Compound & Space group & Method & Remark & net spin moment [μB/atom] \\
\hline
FeBeSi & No. 43 & r2SCAN & - & 0.00 \\
CsGaCrF$_{6}$ & No. 76 & r²SCAN+rVV10 & - & 0.44 \\
LiCa$_{2}$Al & No. 225 & r2SCAN & - & 0.00 \\
ThI3Cl & P-1 & r²SCAN+rVV10 & - & 0.00 \\
VMnAs & Amm2 & r2SCAN & - & 0.07 \\
K$_{3}$Ti$_{3}$I$_{14}$ & No. 2 & r²SCAN+rVV10 & the magnetic order is undecided & 0.05 \\
CrB-type SrGe & Cmcm & r2SCAN & - & 0.00 \\
Ra$_{4}$AcSbPo$_{4}$ & No. 139 & r²SCAN+rVV10 & - & 0.00 \\
Li$_{3}$B$_{2}$ & No. 187 & r2SCAN & - & 0.00 \\
AcAuAl$_{2}$ & No. 63 & r2SCAN & - & 0.00 \\
Li$_{2}$GaAlTe$_{4}$ & No. 82 & r2SCAN & - & 0.00 \\
Na$_{3}$GdF$_{6}$ & No. 11 & r²SCAN+rVV10 & the magnetic order is undecided & 0.00 \\